Formula	Method	Remark	Result
gas-phase reaction SiH3(OMe) → SiH4 + HCHO	PBE0-D3(BJ)	not checked against measurements	reaction enthalpy at 298 K 174.0 kJ/mol; reaction entropy at 298 K and 1 bar 127 J/(mol K)
gas-phase reaction InI3 + HF → InFI2 + HI	r²SCAN-D4//PBE0-D3(BJ)	not checked against measurements	reaction enthalpy at 298 K 76.0 kJ/mol